Computed values

crystal & case & functional & remark & height above the adsorbate-free surface's top heavy atom [Å] \\
\hline
clean (100) surface of germanium with p(2×2) ordering of buckled dimers & F atom (bonded to Ge of the surface; F-surface Ge 1.76 Å) of reacted SF4 (split into F2S (on Ge) and 2 × F (on Ge)), areal coverage of 0.78 per square nanometer & r2SCAN+rVV10 & other products may be lower & 1.2 \\